ZnₓCd₁₋ₓSe (x = 0.375)–Cd₀.₄₃₇₅Mg₀.₅₆₂₅S₀.₄₃₇₅Se₀.₅₆₂₅ heterointerface grown on InP(001) / HSE06 with spin–orbit coupling / electron barrier from the first layer into the second: 0.453 eV / hole barrier from the first layer into the second: 0.663 eV / calculated first layer's gap: 1.62 eV / calculated second layer's gap: 2.73 eV
Tb on In2AsP(001) / r2SCAN with HSE06 band edges (remark: this method failed a lab check: a barrier's change between two contacts on one III–V crystal; this method failed a lab check: a barrier's change between two nitrides or other such compounds on Si or Ge; 4f levels left out) / electron barrier: -0.558 eV / hole barrier: 1.31 eV
Cmc21 Si2N2O(110) on P63mc ZnO(10-10) / r2SCAN+rVV10 / work of separation: 2.05 J/m² / shortest distance across: 1.63 Å / interface dipole: 0.00710 eV
cubic titanium nitride (100) on a rhombohedral RbYS₂(101̄4) substrate / r2SCAN+rVV10 with HSE06 band edges (remark: this method failed a lab check: a barrier's change between two metals on one substrate) / electron barrier: 0.515 eV / hole barrier: 2.71 eV
cubic magnesium sulfide (100)/hexagonal lithium phosphide (0001) / r2SCAN+rVV10 / work of separation: 0.616 J/m² / shortest distance across: 2.33 Å / interface dipole: 1.07 eV
cubic calcium oxide (100)/cubic indium arsenide (110) heterostructure / r2SCAN+rVV10 with HSE06 band edges / valence offset (film less substrate): -1.94 eV / conduction offset (film less substrate): 3.08 eV
bcc tantalum(110)/half-Heusler LiAlSi(110) / r2SCAN+rVV10 / shortest distance across: 2.59 Å / interface dipole: 1.01 eV
orthorhombic Gd₃GaO₆(110)/orthorhombic germanium monosulfide (001) / r2SCAN+rVV10 / work of separation: 0.813 J/m² / shortest distance across: 1.91 Å / interface dipole: -1.55 eV
P6/mmm TiB2(10-12) on P21/m Zn3Mo2O9(101) / r2SCAN+rVV10 with HSE06 band edges (remark: this method failed a lab check: a barrier's change between two metals on one substrate) / electron barrier: 1.16 eV / hole barrier: 3.24 eV
cubic lead selenide (100)/rhombohedral LaCuO₂(011̄2) heterostructure / r2SCAN+rVV10 with HSE06 band edges / valence offset (film less substrate): 1.28 eV / conduction offset (film less substrate): -2.23 eV
C15 YRh₂(100)/hexagonal gallium nitride (112̄0) / r2SCAN+rVV10 (remark: this method failed a lab check: work of separation) / work of separation: 2.65 J/m²
hexagonal potassium antimonide (0001)/cuprite cuprous oxide (111) heterostructure / r2SCAN+rVV10 with HSE06 band edges / valence offset (film less substrate): 0.141 eV / conduction offset (film less substrate): -0.943 eV
P4/nmm BaZrN2(001) on P63/mmc MoTe2(0001) / r2SCAN+rVV10 with HSE06 band edges / valence offset (film less substrate): 0.526 eV / conduction offset (film less substrate): 1.30 eV
hexagonal tantalum diboride (0001)/monoclinic AlGa₃N₄(010) [wurtzite (11-20)] / r2SCAN+rVV10 / shortest distance across: 2.11 Å / interface dipole: 1.08 eV
tetragonal titanium aluminide (110)/orthorhombic ruthenium diantimonide (010) / r2SCAN+rVV10 / shortest distance across: 2.63 Å / interface dipole: -0.453 eV
Pnnm Zr2Se(100) on P4/mmm CoPt(100) / r2SCAN+rVV10 / work of separation: 3.60 J/m² / shortest distance across: 2.62 Å / contact potential: -0.833 eV
cubic thallium bromide (100)/rhombohedral La₄Ti₃O₁₂(101̄4) heterostructure / r2SCAN+rVV10 with HSE06 band edges / valence offset (film less substrate): 0.924 eV / conduction offset (film less substrate): -1.72 eV
c-BN(100)/tetragonal copper cadmium tin sulfide (001) / r2SCAN+rVV10 / work of separation: 1.27 J/m² / shortest distance across: 1.82 Å / interface dipole: -0.606 eV
cubic TbHg(100) on a Ruddlesden-Popper Ba₂ZrS₄(001) substrate / r2SCAN+rVV10 with HSE06 band edges (remark: this method failed a lab check: a barrier's change between two metals on one substrate; 4f levels left out) / electron barrier: -1.17 eV / hole barrier: 2.54 eV
hexagonal zirconium(0001)/hexagonal Al₅C₃N(0001) / r2SCAN+rVV10 (remark: this method failed a lab check: work of separation) / work of separation: 2.87 J/m²
sillenite Bi₁₂GeO₂₀(110)/cubic thulium oxide (110) heterostructure / r2SCAN+rVV10 with HSE06 band edges (remark: 4f levels left out) / valence offset (film less substrate): 0.669 eV / conduction offset (film less substrate): -1.60 eV
Fm-3m HfN(100) on F-43m GaAs(110) / r2SCAN+rVV10 (remark: this method failed a lab check: work of separation) / work of separation: 1.66 J/m²
cubic PtAl(111)/rhombohedral aluminum carbide (0001) / r2SCAN+rVV10 (remark: this method failed a lab check: work of separation) / work of separation: 1.87 J/m²
orthorhombic AlInN₂(010) [wurtzite (10-10)]/cubic silicon(100) heterostructure, fit 2 / r2SCAN+rVV10 with HSE06 band edges / valence offset (film less substrate): -1.51 eV / conduction offset (film less substrate): -0.112 eV